DFT results

| formula | space group | case | method | remark | result |
|---|---|---|---|---|---|
| GaTa3N (130) surface | Cmcm | - | r2SCAN | on (130), with the saddle 0.31 eV below the gas | Ea(H2O(g) dissociative adsorption, r2SCAN) 0.00 eV |
| Tl3Pd13 (412) surface | Pmm2 | - | r2SCAN | on the first side of (412), next to Pd | Ea(H2O(g) dissociative adsorption, r2SCAN) 0.68 eV; r2SCAN activation energy for dissociation of adsorbed H2O 1.11 eV; r²SCAN transition state energy for dissociative chemisorption of H2O 0.68 eV; H2O dissociated-state energy with the fragments next to each other (r2SCAN meta-GGA) -0.13 eV |
| Hf3Si2N6 | R-3m | (0001) surface | r2SCAN | on (0001) | Ea(H2O(g) dissociative adsorption, r2SCAN) 0.00 eV |
| Ga2Hf3B4 (0001) surface | P-6m2 | - | r2SCAN | on (0001), next to Ga | Ea(H2O(g) dissociative adsorption, r2SCAN) 0.29 eV; r2SCAN activation energy for dissociation of adsorbed H2O 0.69 eV; r²SCAN transition state energy for dissociative chemisorption of H2O 0.29 eV; H2O dissociated-state energy with the fragments next to each other (r2SCAN meta-GGA) -0.45 eV |
| Au2V4C3 (0001) surface | P-3m1 | - | r2SCAN | on (0001), next to Au | Ea(H2O(g) dissociative adsorption, r2SCAN) 1.75 eV; r2SCAN activation energy for dissociation of adsorbed H2O 1.99 eV; r²SCAN transition state energy for dissociative chemisorption of H2O 1.75 eV; H2O dissociated-state energy with the fragments next to each other (r2SCAN meta-GGA) 1.50 eV |
| Ni5Cu2Zn6 | I-43m | (110) surface | r2SCAN | on (110), next to Ni | Ea(H2O(g) dissociative adsorption, r2SCAN) 0.20 eV; r2SCAN activation energy for dissociation of adsorbed H2O 0.74 eV; r²SCAN transition state energy for dissociative chemisorption of H2O 0.2 eV; H2O dissociated-state energy with the fragments next to each other (r2SCAN meta-GGA) -1.12 eV |
| AlAuPd6 (102) surface | I4_1/amd | - | r2SCAN | on (102), with the saddle 0.08 eV below the gas | Ea(H2O(g) dissociative adsorption, r2SCAN) 0.00 eV |
| Zn3Pt12Ca (111) surface | Im-3m | - | r2SCAN | on (111), with the saddle 0.17 eV below the gas | Ea(H2O(g) dissociative adsorption, r2SCAN) 0.00 eV |
| Nb3Au | P4/nmm | (001) surface | r2SCAN | on (001), next to Au | Ea(H2O(g) dissociative adsorption, r2SCAN) 0.97 eV; r2SCAN activation energy for dissociation of adsorbed H2O 1.27 eV; r²SCAN transition state energy for dissociative chemisorption of H2O 0.97 eV |
| PtIrRh (0001) surface | P-3m1 | - | r2SCAN | on (0001), next to Pt | Ea(H2O(g) dissociative adsorption, r2SCAN) 0.94 eV; r2SCAN activation energy for dissociation of adsorbed H2O 1.20 eV; r²SCAN transition state energy for dissociative chemisorption of H2O 0.94 eV; H2O dissociated-state energy with the fragments next to each other (r2SCAN meta-GGA) 0.75 eV |
| AgTi2C (0001) surface | P-3m1 | - | r2SCAN | on (0001), next to Ag | Ea(H2O(g) dissociative adsorption, r2SCAN) 1.30 eV; r2SCAN activation energy for dissociation of adsorbed H2O 1.58 eV; r²SCAN transition state energy for dissociative chemisorption of H2O 1.30 eV |
| TaMo3Au2 | P21/m | (001) surface | r2SCAN | on (001), next to Au | Ea(H2O(g) dissociative adsorption, r2SCAN) 1.35 eV; r2SCAN activation energy for dissociation of adsorbed H2O 1.60 eV; r²SCAN transition state energy for dissociative chemisorption of H2O 1.35 eV; H2O dissociated-state energy with the fragments next to each other (r2SCAN meta-GGA) 0.84 eV |
| AlZn2Cu3Pt8Ni2 (101) surface | P4/mmm | - | r2SCAN | on the NiPt4CuZnAl side of (101), with the saddle 0.12 eV below the gas | Ea(H2O(g) dissociative adsorption, r2SCAN) 0.00 eV |
| Zr13Hf7In14N30 (001) surface | Pm | - | r2SCAN | on the first side of (001), next to In | Ea(H2O(g) dissociative adsorption, r2SCAN) 1.56 eV; r2SCAN activation energy for dissociation of adsorbed H2O 1.66 eV; r²SCAN transition state energy for dissociative chemisorption of H2O 1.56 eV; H2O dissociated-state energy with the fragments next to each other (r2SCAN meta-GGA) 1.08 eV |
| Li3In3Ga2Nb4O8 | P-3 | (0001) surface | r2SCAN | on the Ga side of (0001), next to Ga | Ea(H2O(g) dissociative adsorption, r2SCAN) 1.25 eV; r2SCAN activation energy for dissociation of adsorbed H2O 1.39 eV; r²SCAN transition state energy for dissociative chemisorption of H2O 1.25 eV; H2O dissociated-state energy with the fragments next to each other (r2SCAN meta-GGA) 0.51 eV |
| ScNiPd4Pt8 | P-1 | (12-1) surface | r2SCAN | on (12−1), with the saddle 0.69 eV below the gas | Ea(H2O(g) dissociative adsorption, r2SCAN) 0.00 eV |
| Pt2CuB | Cmcm | (130) surface | r2SCAN | on (130), with the saddle 0.21 eV below the gas | Ea(H2O(g) dissociative adsorption, r2SCAN) 0.00 eV |
| RuB (11-21) surface | P-6m2 | - | r2SCAN | on (11−21), with the saddle 0.37 eV below the gas | Ea(H2O(g) dissociative adsorption, r2SCAN) 0.00 eV |
| Au2ReNb3 (001) surface | P2/m | - | r2SCAN | on (001), next to Au | Ea(H2O(g) dissociative adsorption, r2SCAN) 1.31 eV; r2SCAN activation energy for dissociation of adsorbed H2O 1.57 eV; r²SCAN transition state energy for dissociative chemisorption of H2O 1.31 eV; H2O dissociated-state energy with the fragments next to each other (r2SCAN meta-GGA) 0.84 eV |
| W2Ta3Sb2 (001) surface | I4/mmm | - | r2SCAN | on (001), next to Sb | Ea(H2O(g) dissociative adsorption, r2SCAN) 1.71 eV; r2SCAN activation energy for dissociation of adsorbed H2O 1.84 eV; r²SCAN transition state energy for dissociative chemisorption of H2O 1.71 eV; H2O dissociated-state energy with the fragments next to each other (r2SCAN meta-GGA) 1.24 eV |
| ZnPt5IrMg5 (132) surface | Imm2 | - | the study of a molecule's splitting in DFT (r²SCAN, on a path from the gas that only a learned potential relaxed) | on the second side of (132) | Ea(H2O(g) dissociative adsorption, r2SCAN) 0.00 eV |
| Hf4N5 (0001) surface | R-3m | - | r2SCAN | on (0001), with the saddle 0.17 eV below the gas | Ea(H2O(g) dissociative adsorption, r2SCAN) 0.00 eV |
| Ru3GeSi2 | Pmma | (001) surface | r2SCAN | on (001), O next to Ge, H to Ru | Ea(H2O(g) dissociative adsorption, r2SCAN) 0.93 eV; r2SCAN activation energy for dissociation of adsorbed H2O 1.16 eV; r²SCAN transition state energy for dissociative chemisorption of H2O 0.93 eV; H2O dissociated-state energy with the fragments next to each other (r2SCAN meta-GGA) 0.06 eV |
| Mg2Pt13Ag5 | C2/m | (001) surface | r2SCAN | on the Pt side of (001), next to Pt | Ea(H2O(g) dissociative adsorption, r2SCAN) 0.57 eV; r2SCAN activation energy for dissociation of adsorbed H2O 0.91 eV; r²SCAN transition state energy for dissociative chemisorption of H2O 0.57 eV; H2O dissociated-state energy with the fragments next to each other (r2SCAN meta-GGA) 0.19 eV |